Computed values

crystal & method & remark & reaction energy E$_{rxn}$, non-interacting separate adsorbates [eV] \\
\hline
splitting of chemisorbed Ta(C$_2$H$_5$)F$_4$ into adsorbed Ta(C$_2$H$_4$)F$_4$ and a hydrogen adatom on Al-terminated Al$_3$Ta(110) & r²SCAN+rVV10//rev-vdW-DF2 & this method puts whole depositions too far uphill & 0.33 \\